Computed values

crystal	symmetry	case	measured	functional	result
KNaIn2Si2	P4mm	-	-	vdW-DF2	volume 30.1 Å3/atom
Al₂Co₂SiGe	Imma	-	-	r2SCAN+rVV10	magnetic moment 0.17 Bohr magnetons per atom
PtCs₂SSe	Imm2	-	-	DSH	calculated E_g 3.05 eV
Al2S2Se	Immm	-	-	GGA-PBEsol	lowest optical phonon frequency at Γ (imaginary shown as negative) 48.56 cm^-1; ε_∞ (isotropic average) 8.286; long-wavelength refractive index n_∞ averaged over polarisation directions 2.879
Hg₃Cd₂SSe₄	R3m	-	-	MACE-MPA-0 (machine-learned potential)	single-crystal elastic constant C44 10.99 GPa; ν (Hill average) 0.358; polycrystalline longitudinal sound velocity 2.963 km/s; polycrystalline shear wave velocity 1.394 km/s; Debye temperature from elastic constants 150.4 K
CoPtO₂ delafossite	-	-	-	OFR2	mean carrier speed at the Fermi energy 6.303 10⁵ m/s
InGaCdO4	R3m	on the lattice of InGaZnO4	-	r²SCAN	lowest optical phonon frequency at Γ (imaginary shown as negative) 50.52 cm^-1
ZnSiPAs	I2₁2₁2₁	-	-	HSE	a 5.491 Å; b lattice parameter 5.536 Å; cell parameter along the c axis 10.70 Å; theoretical density 4.070 g/cm^3; average nearest-neighbour interatomic distance 2.321 Å; average nearest-neighbor distance around As (CN = 4) 2.399 Å
ZrNbAl	P63/mmc	-	-	SevenNet-l3i5 (machine-learned potential)	single-crystal elastic constant C44 11.09 GPa; ν (Hill average) 0.436; polycrystalline longitudinal sound velocity 5.020 km/s; polycrystalline shear wave velocity 1.694 km/s; Debye temperature from elastic constants 215.3 K
rubidium scandium chloride (RbSc₂Cl₇)	Cmmm	(001) biaxial strain, ε = -3%	-	HSE	calculated lowest direct band-gap energy E_dir 3.859 eV
Ca4Bi2O	I4/mmm	-	-	r²SCAN	formation energy -1.73 eV atom⁻¹
aluminum indium nitride (AlIn₃N₄)	P4̄3m	constrained to the ScIn₃N₄ lattice	-	r²SCAN	average nearest-neighbour interatomic distance 2.064 Å; mean bond length between the Al site and its 4 nearest neighbours 1.972 Å
Ga₂AlNAs₂	Imm2	ε = +2.25% along [100], all other strain components zero	-	SevenNet-l3i5 (machine-learned potential)	lowest optical phonon frequency at Γ (imaginary shown as negative) 69.89 cm^-1
indium antimonide	-	pressure: 1 GPa	InSb (cubic, F-43m) at ambient pressure: density = 5.775 g/cm³ (300 K); InSb (sphalerite, F-43m) at ambient pressure: a = 6.479 Å (298 K)	r²SCAN	a 6.509 Å; theoretical density 5.699 g/cm^3; average nearest-neighbour interatomic distance 2.818 Å; shortest In nearest-neighbour distance 2.818 Å; maximum distance from In to its first-shell neighbors 2.818 Å; (V − V_0)/V_0 -2.246 %
Cu-Al compound CuAl₄	R3̄m	-	-	GGA-PBEsol	single-crystal elastic constant C33 165.9 GPa; single-crystal elastic constant C44 38.72 GPa; ν (Hill average) 0.328; polycrystalline longitudinal sound velocity 6.163 km/s; polycrystalline shear wave velocity 3.122 km/s; Debye temperature from elastic constants 421.9 K
sodium hexafluorostannate	P3̄1m	-	-	r2SCAN+D3(BJ)-ATM	calculated E_g 6.29 eV